Computed values

| compound | symmetry | method | magnetization M [Bohr magnetons per atom] |
|---|---|---|---|
| Ag4CdZn7In4Te16 | I-4 | HSEsol | 0.00 |
| tetragonal Cu<sub>2</sub>InAlTe<sub>4</sub> | I-4 | HSE06 | 0.00 |
| monoclinic Fe<sub>3</sub>Pd<sub>8</sub> | C2/m | r2SCAN | 1.11 |
| TiAg3 | P4/nmm | r2SCAN | 0.00 |